Computed values

Within r2SCAN, Sr2AuN [R-3m] is found to have a calculated least direct gap slope with log volume of 1.57 eV and a hydrostatic bulk modulus of 48.0 GPa. ordered Cs0.5K0.5Cl3 [P2/m] was studied in r2SCAN+rVV10, where its electrons per atom (filled shells, Cs 5p) equals 6.0, its band centre from the valence band top (filled shells, Cs 5p) equals -6.06 eV, its electrons per atom (filled shells, K 3p) equals 6.0, its band centre from the valence band top (filled shells, K 3p) equals -11.80 eV, its electrons per atom (filled shells, Cl 3p) equals 5.3 and its band centre from the valence band top (filled shells, Cl 3p) equals -1.64 eV. MgPd4Ag [Cmmm] was studied in r2SCAN, where its mean Bader charge (Mg) equals 1.61 e, its mean Bader charge (Pd) equals -0.34 e and its mean Bader charge (Ag) equals -0.25 e. PdPt [Pmmn] was studied in r2SCAN, where its interband ε2 (0.5 eV) equals 141, its interband ε2 (0.75 eV) equals 66, its interband ε2 (1 eV) equals 47, its interband ε2 (1.25 eV) equals 36, its interband ε2 (1.5 eV) equals 30 and its interband ε2 (2 eV) equals 20. Nb2CS2 [R-3m] was studied in r2SCAN+rVV10, where its unscreened plasma energy of free electrons equals 3.97 eV, its least unscreened plasma energy over polarisations equals 1.76 eV, its lowest plasmon equals 21.94 eV, its sunlight absorbed by an opaque piece equals 54 %, its daylight through a 10 nm film equals 42 % and its width of hyperbolic range equals 0.83 eV. Cs2SbBr5 [I4mm] was studied in r2SCAN+rVV10 shifted to the HSE06 gap, where its refractive index at 589 nm (across c) equals 2.08 and its refractive index at 589 nm (along c) equals 1.87. Within r2SCAN, La2IrCuGe4 [Amm2] is found to have a states at Fermi level with spin-orbit coupling of 0.33 per eV per atom. Within r2SCAN, KSbB2O6 [Cc] is found to have a mean Bader charge (K) of 0.89 e, a mean Bader charge (Sb) of 3.19 e, a mean Bader charge (B) of 2.42 e and a mean Bader charge (O) of -1.49 e. Ga3Cm(BO3)4 [R32] was studied in r2SCAN, where its field gradient Vzz (Ga) equals -1.08 ×10²¹ V/m², its field gradient's asymmetry (Ga) equals 0.62, its quadrupole coupling size (Ga) equals 4.48 MHz and its highest NQR line (Ga) equals 2.38 MHz. FeGaF5 [C2/m] was studied in HSE06, where its sizes of the largest moments within atomic spheres (Fe) equals 3.41 μB. Within r2SCAN+rVV10, 2H-InAs is found to have a shear modulus of 28.0 GPa, a Young's modulus of 72.6 GPa, a Poisson ratio of 0.30, a density of 5.60 g/cm³, a hydrostatic bulk modulus of 59.9 GPa and a universal anisotropy index of 0.24. Measurements on InAs (F-43m) find a Young's modulus of 74 GPa and a Poisson's ratio of 0.3. Measurements on InAs (cubic, F-43m) find a bulk modulus of 58 GPa. Measurements on InAs (phase not stated) find a density of 5.67 g/cm³ (single crystal, 4 K). Measurements on InAs (zincblende, F-43m) find a shear modulus of 31.4 GPa (isotropic polycrystal average). LaIr2Zn5 [Immm] was studied in r2SCAN, where its field gradient Vzz (La) equals 14.7 ×10²¹ V/m², its field gradient's asymmetry (La) equals 0.49, its quadrupole coupling size (La) equals 73.0 MHz and its highest NQR line (La) equals 15.3 MHz.